Computed values

ωB97X-D3(BJ) run on gaseous GeH3(iPr)⁺, doublet, cation of: isopropylgermane finished: zero-point vibrational energy = 3.125 eV
ωB97X-D3(BJ) run on gaseous GeF4(NMe3)⁺, doublet, in loosely held pieces, cation of: tetrafluoro(trimethylamine)germanium finished: zero-point vibrational energy = 3.539 eV
ωB97X-D3(BJ) run on gaseous TiEt, name: ethyltitanium finished: zero-point vibrational energy = 1.704 eV, lowest normal-mode frequency (harmonic) = 120 cm-1, harmonic wavenumber of the highest-frequency mode = 3092 cm-1
ωB97X-D3(BJ) run on gaseous HfF4(OMe2)⁻, doublet, anion of: (dimethyl ether)tetrafluorohafnium (remark: the ion is at best metastable) finished: zero-point vibrational energy = 2.415 eV
ωB97X-D3(BJ) run on gaseous GeH3(OH)⁺, doublet, cation of: hydroxygermane finished: zero-point vibrational energy = 0.932 eV, lowest normal-mode frequency (harmonic) = 309 cm-1, harmonic wavenumber of the highest-frequency mode = 3689 cm-1
ωB97X-D3(BJ) run on gaseous TiF3(OH)⁺, doublet, cation of: trifluoro(hydroxo)titanium finished: zero-point vibrational energy = 0.496 eV, lowest normal-mode frequency (harmonic) = 52 cm-1, harmonic wavenumber of the highest-frequency mode = 3600 cm-1
ωB97X-D3(BJ) run on gaseous InH(OH)⁺, singlet, cation of: hydrido(hydroxo)indium finished: zero-point vibrational energy = 0.521 eV
ωB97X-D3(BJ) run on gaseous SbH2Et, name: ethyldihydridoantimony finished: zero-point vibrational energy = 2.165 eV